Simulation summary

According to DFT-r2SCAN, C49 TiSi2(100) surface (3.5 Å film) (remark: doubtful: it includes the strain energy of another functional's geometry) has a surface energy of 2.19 J m-2.
At the DFT-PBE level, hexagonal HfSiC2(10-10) surface (P6_3mc, hexagonal) (5.8 Å film) shows a mean nearest-neighbour distance of 1.947 Å, a slab thickness d between the centres of the outermost atoms of 5.222 Å and a minimum distance between any two atoms of 1.787 Å.
At the PET-OMAD-S (machine-learned potential) level, trigonal LiAuSn2(10-10) surface (P-3m1, trigonal) (3.7 Å film) shows a surface energy of 0.57 J m-2.
At the rVV10 level, boron on the silicon site in monoclinic Ge2Si (P2_1/m, monoclinic) (1 in 8) (remark: doubtful: it includes the strain energy of another functional's geometry) shows a substitution energy of 0.72 eV.
According to DFT-PBEsol, a neutral indium vacancy defect (site 1 of 3) in trigonal ordered In0.5Al0.5N (P3m1, trigonal) (36-atom cell) (remark: doubtful: the moment doesn't fit the electron count, so bands are partly filled on this k-mesh) has a net magnetic moment of the simulation cell (spin only) of 2.839 μB and a maximum site-projected spin moment of 0.486 μB.
At the vdW-DF2 level, orthorhombic HfPtSi(001) surface (Pnma, orthorhombic) (7.5 Å film) (remark: doubtful: it includes the strain energy of another functional's geometry) shows a surface energy of 1.76 J m-2.
According to PW91, a (110) film of InP (about 8 Å thick, with As for the outermost P) has an EA of 3.83 eV.
At the DFT (LDA) level, B1 PbSe(001) surface (18.3 Å film) shows a valence band maximum below the vacuum level of 4.72 eV.
At the PBE+U level, Ta substituting for Re in ReO3 (P6322) (under +1.5% of biaxial strain in the (0001) plane, 1 in 6) shows a mean density of states in a window of roughly ±0.4 eV centred on E_F of 0.253 states/eV per atom.
According to PBE0, orthorhombic ordered Hf0.5Ti0.5SiO4 (Cmmm, orthorhombic) has a theoretical widest DOS gap near the Fermi level E_F of 3.673 eV and a theoretical HOMO-LUMO energy gap ΔE_HL of 3.673 eV.
At the DFT-PBEsol level, rhombohedral TiTaC2(10-10) surface (R-3m, rhombohedral) (3.6 Å film) shows a mean density of states in a window of roughly ±0.2 eV centred on E_F of 0.377 states/eV per atom.
According to MS2, a neutral platinum vacancy defect in A15 Nb3Pt (Pm-3n, cubic) (32-atom cell, Nb-rich) (remark: doubtful: it includes the strain energy of another functional's geometry) has a defect formation energy of 3.26 eV.
According to DFT-PBEsol, Cl substituting for O (site 2 of 7) in LaTa3O9 (C2/m) (1 in 18) has a substitution energy of 3.22 eV.
At the DFT-PBE level, hexagonal ZrWN2 (P-6, hexagonal) (remark: doubtful: it includes the strain energy of another functional's geometry) shows a formation energy per atom of -1.10 eV/atom.
At the PBE0@PBE level, germanium on the silicon site (site 2 of 2) in kyanite (Al2SiO5) (P-1, triclinic) (1 in 4) shows a theoretical widest DOS gap near the Fermi level E_F of 7.838 eV and a theoretical HOMO-LUMO energy gap ΔE_HL of 7.838 eV. In experiments on undoped Al2SiO5 (kyanite, P-1), the band gap is 9.4 eV (300 K, normal-incidence specular reflectance).
According to DFT-PBE, trigonal PtCu2(11-20) surface (P-3m1, trigonal) (6.7 Å film) has a surface energy of 1.73 J m-2.